Within r²SCAN, the F$_{\mathrm{O}}$ defect (site 3 of 4) in Ruddlesden–Popper Ca$_{3}$Mn$_{2}$O$_{7}$ in Cmc2$_{1}$, orthorhombic (substituted fraction x = 1/28) (remark: not the ground state) is found to have an a-axis lattice constant of 19.21 angstrom, a lattice parameter b of 5.284 angstrom, a c lattice constant of 5.288 angstrom, an average nearest-neighbor distance at the 2-coordinate dopant site of 1.999 angstrom and a ΔV$_{atom}$/V$_{atom}$ of 1.097 %.
The S$_{\mathrm{P}}$ defect (site 2 of 5) in In$_{6}$AlP$_{5}$Sb$_{2}$ in R3m, rhombohedral (dopant: S, 20%) was studied in TM (remark: doubtful), where its total spin moment m$_{s}$ of the cell equals 0.120 Bohr magnetons and its largest single-site spin moment (m$_{max}$) equals 0.028 Bohr magnetons.
HfNi$_{2}$Si$_{2}$(100) in P4/nmm, tetragonal (7.4 Å thin film) was studied in PET-OMat-S (machine-learned potential), where its surface energy per unit area equals 1.93 J/m².
Mg substituting for Al in AlVO4 in P2/c (1 in 4) was studied in r²SCAN, where its total spin moment m$_{s}$ of the cell equals 1 Bohr magnetons and its largest single-site spin moment (m$_{max}$) equals 0.428 Bohr magnetons.
Within HSE06, the S$_{\mathrm{O}}$ defect (site 3 of 3) in Sn$_{2}$PO$_{4}$Cl in Ama2, orthorhombic (substituted fraction x = 1/24) is found to have an a-axis lattice constant of 14.69 angstrom, a lattice parameter b of 8.975 angstrom, a c lattice constant of 4.880 angstrom, an average distance from the dopant site to its nearest neighbor of 2.037 angstrom and a ΔV$_{atom}$/V$_{atom}$ of 9.659 %.
The Cu$_{\mathrm{i}}^{0}$ defect in GeSi$_{13}$ in R3, rhombohedral (Si-rich limit, 28-atom supercell) was studied in LDA (remark: doubtful: it includes the strain energy of another functional's geometry), where its ΔE$_{f}$ equals 1.31 eV.
The (010) surface of Fe2Zr3Si4 in C2/m (5.8 Å film) was studied in r²SCAN, where its average distance from each atom to its closest neighbor equals 2.463 angstrom, its slab thickness between the outermost nuclei equals 4.217 angstrom and its shortest interatomic distance equals 2.307 angstrom.
Within r²SCAN, CrFeSb$_{4}$(110) in P2/m, monoclinic (8.3 Å thin film) is found to have a WF of 4.56 eV.
Within OFR2, Pd3Nb6S16Br2 in Cm (close pair) (remark: doubtful: it includes the strain energy of another functional's geometry) is found to have an E$_{int}$ of the pair (< 0 for attraction) of -0.206 eV.
Ga$_{2}$S$_{2}$Te(010) in Cc, monoclinic (6.9 Å thin film) was studied in HSEsol, where its IP equals 6.09 eV.
A neutral Au-on-Pd antisite in Pd2AuZn3 in P4/mmm (24-atom cell, from the pure elements) was studied in r²SCAN, where its ΔE$_{f}$ equals 0.76 eV.
Within r²SCAN, Br substituting for Te (3-fold site) in AsTe2 in C2/m (1 in 24) (remark: doubtful: the cell's symmetry or starting geometry may have kept it from a lower structure) is found to have an a-axis lattice constant of 15.24 angstrom, a lattice parameter b of 4.080 angstrom and a c lattice constant of 6.204 angstrom.
Sn substituting for Mg in Mg2ZnGa9 in P4/mmm (1 in 4) was studied in HSE12s, where its density of states within about 0.4 eV of the Fermi energy equals 0.316 states/eV per atom.
The Ni$_{\mathrm{Hf}}$ defect in HfSi$_{2}$ (hafnium disilicide) in C2/c, monoclinic (substituted fraction x = 1/10) was studied in HSE06, where its energy of substitution equals 2.51 eV.
Within optB88-vdW, K$_{5}$HBr$_{4}$(100) in I4/mmm, tetragonal (9.2 Å thin film) is found to have a conduction band minimum below the vacuum level of 1.16 eV.
Within HISS, RhAsS(100) in Pmn2$_{1}$, orthorhombic (9.1 Å thin film) (remark: doubtful: it includes the strain energy of another functional's geometry) is found to have a surface energy per unit area of 1.68 J/m².
RhPt(10$\bar{1}$1) in R$\bar{3}$m, rhombohedral (9.4 Å thin film) was studied in r²SCAN, where its WF equals 5.36 eV.
Within revTPSS, MoPdSe$_{4}$ in P2$_{1}$/c, monoclinic (remark: doubtful: it includes the strain energy of another functional's geometry) is found to have a mixing energy relative to PdSe$_{2}$ and MoSe$_{2}$ in the Pa$\bar{3}$ structure of -67.04 meV per atom.
A neutral Pd vacancy (next to 3 Ag, 6 Pd and 5 Sc) in Sc3Pd4Ag in R-3m (32-atom cell, from the pure elements) was studied in MACE-MPA-0 (machine-learned potential), where its ΔE$_{f}$ equals 1.47 eV.
A 2D slab of Nb$_{2}$MoSe$_{6}$ in C2/m, monoclinic (1-layer) was studied in PET-OMAD-S (machine-learned potential) (remark: doubtful: it includes the strain energy of another functional's geometry), where its formation energy per atom equals -0.75 eV/atom.
Within r2SCAN+SOC, BaAu$_{2}$SnS$_{4}$ in I222, orthorhombic (remark: doubtful: it includes the strain energy of another functional's geometry) is found to have a formation energy per atom of -0.89 eV/atom.
Within r2SCAN+rVV10, Ag$_{2}$CdSiS$_{3}$Se(010) in Cm, monoclinic (3.9 Å thin film) is found to have a conduction band minimum below the vacuum level of 3.53 eV.
A (110)-cut slab of Ti$_{3}$Fe$_{2}$Pd (roughly 8 angstroms thick, using the ordered phase's crystallographic axes, outermost iron atoms replaced by cobalt) was studied in r²SCAN, where its WF equals 4.18 eV.
inverse perovskite Sr$_{3}$SnO was studied in r²SCAN, where its computed energy gap between occupied and unoccupied states equals 0.049 eV.